Simulation summary

Ca2Cu3Ge2 (C2/m); r²SCAN; unsigned quadrupole coupling constant (QCC) of Ge: 53.5 MHz; highest Ge NQR frequency: 8.51 MHz
Nb2Co2Ga (P4/mbm); r²SCAN; ΔHf: -0.2 eV per atom
Ba2SrCu2HgO6 (P4/mmm); r²SCAN+U; E_hull: 3 meV atom⁻¹; mass density: 6.56 g/cc; formation energy per atom including spin-orbit coupling: -1.928 eV per atom
CdMnBr4 (P2/m); r²SCAN+U+rVV10; in-plane me*: 0.33 mₑ; n-type DOS effective mass: 0.37 mₑ; effective density of states in the conduction band at 300 K: 5.7e+18 per cm³; energy of the next same-spin conduction band above the lowest conduction band: 0.53 eV; hole mass: 1.7 mₑ; in-plane mh*: 1.2 mₑ
Zr2As2TeSe (Imm2); r²SCAN; electric field gradient Vzz at Se: 1.06 ×10²¹ V/m²; quadrupole asymmetry parameter for selenium: 0.59
TiTaRhIr (I-4m2); r²SCAN; slope of ln(magnetic moment) vs. ln(volume): 4.73; B: 246 GPa
pyrite iridium ditelluride; r²SCAN; average net Bader charge per Ir atom: -0.40 e; average net Bader charge per Te atom: 0.20 e
Ti3Nb2Ir (Cmmm); r²SCAN; DOS at the Fermi level (SOC included): 1.03 per eV per atom; atomisation energy per atom including spin-orbit effects: 5.87 eV per atom
MgAgAu4Al2 (R-3m); r²SCAN; elastic shear modulus: 18.8 GPa; Young's modulus (Y): 53.8 GPa; Poisson ratio (ν): 0.43; mass density: 12.1 g/cc; B: 125 GPa; elastic anisotropy (universal index): 13
CsP2IO8 (C2/m); r²SCAN shifted to the HSE06 gap+SOC; n(589 nm) at 32° from the a axis: 1.89; refractive index for 589 nm light polarised parallel to the b-axis: 1.99; refractive index (589 nm, 25° from c): 2.01
Y4BiTe3 (Cmmm); r²SCAN+rVV10; Fermi-level density of states: 0.52 per eV per atom
MnCuAu4 (C2/m); r²SCAN; slope of ln(magnetic moment) vs. ln(volume): 0.27; B: 141 GPa
FrRbI2 (R-3m); r²SCAN+rVV10; n-type DOS effective mass: 0.33 mₑ; effective density of states in the conduction band at 300 K: 4.8e+18 per cm³; energy of the next conduction band above the lowest one: 1.75 eV; hole mass: 2.7 mₑ; hole DOS effective mass: 5.1 mₑ; effective density of states in the valence band at 300 K: 2.8e+20 per cm³
KAgGaF6 (C2); r²SCAN; m(Ag): 0.59 μB
Sr2MnNbO6 (I4/m); r²SCAN+U; volume: 12 Å^3/atom
Ca2RhAg (P4/mmm); r²SCAN; N_3d(EF) of Ca in states/(eV·Ca atom): 0.18; N_4d(EF) of Rh in states/(eV·Rh atom): 0.21; N_4d(EF) of Ag in states/(eV·Ag atom): 0.013
SrMg2ZnSi (I4mm); r²SCAN; small-sphere absorption in water over the 400–700 nm range: 17 μm²/μm³; small-sphere absorption in water over the 700–1350 nm range: 5.9 μm²/μm³
BaAuSe3 (P21/m); r²SCAN+rVV10; interband part of Im ε(ω) at a photon energy of 0.5 eV: 2.2; interband part of Im ε(ω) at a photon energy of 0.75 eV: 1.1; interband part of Im ε(ω) at a photon energy of 1 eV: 1.8; interband part of Im ε(ω) at a photon energy of 1.25 eV: 3.1; interband part of Im ε(ω) at a photon energy of 1.5 eV: 3.2; interband part of Im ε(ω) at a photon energy of 2 eV: 3.6
BaPtIn (P213); r²SCAN; volume: 31 Å^3/atom
PdPt2Au (R-3m); r²SCAN; volume: 16 Å^3/atom
Pr2MgPdO6 (P21/c); r²SCAN; average net Bader charge per Pr atom: 2.22 e; average net Bader charge per Mg atom: 1.75 e; average net Bader charge per Pd atom: 1.46 e; average net Bader charge per O atom: -1.28 e
Li2In2GeSe6 (Cc); r²SCAN+rVV10; C11: 49.9 GPa; C12: 21.4 GPa; C13: 14.6 GPa; C22: 38.8 GPa; C23: 14.3 GPa; C33: 59.2 GPa
C4H6CuN6Na2O4 (P2/c); r²SCAN+rVV10; incompressibility: 24 GPa
Au3GaBi2 (Imm2); r²SCAN; electron occupation of the 5d subshell per gold atom: 9.6; DOS-weighted average of E − EF over occupied Au 5d states: -4.84 eV; electron occupation of the 4s subshell per gallium atom: 1.5; DOS-weighted average of E − EF over occupied Ga 4s states: -6.31 eV; electron occupation of the 4p subshell per gallium atom: 2.2; DOS-weighted average of E − EF over occupied Ga 4p states: -3.96 eV